DFT results

* aluminum (Al) (Fm-3m, No. 225), B-O interstitial pair, 3.22 Å pair in a 108-site cell, first shells of 6 Al for B and 4 Al for O, 1 host atom common to both: RPBE on rescaled r2SCAN geometries (remark: not checked against measurements; takes r2SCAN's k-mesh correction, which is too large for this functional) binding energy (positive if they attract) 0.148 eV
* copper dialuminide (CuAl2) (I4/mcm, No. 140), substitutional-interstitial Ti-C pair (Ti on the Al site), structure: θ phase, supercell size: 96 sites: r2SCAN (remark: not checked against measurements; the interaction reaches far, so further shells and periodic images may matter) binding energy (of the most stable configuration found, positive if they attract) 0.133 eV
* Cr adatom on freestanding O-doped divacancy graphene with 4 O atoms substituted at the vacancy edge: r2SCAN+rVV10 (remark: this method missed its lab check) binding energy (at its deepest site, against the free atom, positive if bound) 1.54 eV, energy relative to bulk Cr (at its deepest site) 2.21 eV, energy relative to an adatom on the pristine sheet (at its deepest site) -1.12 eV
* copper (Cu) (Fm-3m, No. 225), substitutional-interstitial Ru-O pair (Ru on the Cu site), supercell of 108 sites, pair distance 4.08 Å, 1 shared host neighbour, O with 6 neighbouring Cu: r2SCAN (remark: not checked against measurements) binding energy (positive if they attract) 0.007 eV
* one tantalum atom on free-standing monolayer 1H-WSe2 with a vacancy of one tungsten and all its six selenium neighbours: HSE06+rVV10 on r2SCAN+rVV10 geometries (remark: the same calculation in r2SCAN+rVV10 missed its lab check; the empty opening is metastable) binding energy (at its deepest site, against the free atom, positive if bound) 9.27 eV, energy relative to an adatom on the pristine sheet (at its deepest site) -7.42 eV
* W adatom on freestanding O-doped divacancy graphene with 4 O atoms substituted at the vacancy edge: RPBE on r2SCAN+rVV10 geometries (remark: the same calculation in r2SCAN+rVV10 missed its lab check; a lower state that displaces an atom of the sheet isn't counted) binding energy (at its deepest site, against the free atom, positive if bound) 3.18 eV, energy relative to an adatom on the pristine sheet (at its deepest site) -3.12 eV
* one Ag atom on free-standing pristine graphene, at 6% biaxial tension: rev-vdW-DF2 on r2SCAN+rVV10 geometries (remark: the same calculation in r2SCAN+rVV10 missed its lab check) binding energy (at its deepest site, against the free atom, positive if bound) 0.23 eV, energy relative to the free atom (at the transition state for passing through) 8.20 eV
* one Ta atom on free-standing monolayer 1H-MoS2 with two neighbouring S vacancies in the upper face: RPBE on r2SCAN+rVV10 geometries (remark: the same calculation in r2SCAN+rVV10 missed its lab check; a lower state that displaces an atom of the sheet isn't counted) binding energy (at its deepest site, against the free atom, positive if bound) 6.14 eV, energy relative to an adatom on the pristine sheet (at its deepest site) -3.83 eV